First-principles data

At the DFT-LDA level, trigonal TiNbN2 (#156) shows a volume of 12 Å³ per atom.
At the GGA-PBE level, Mg3ZnSe4 (R-3m) shows a volume of 21 Å³ per atom.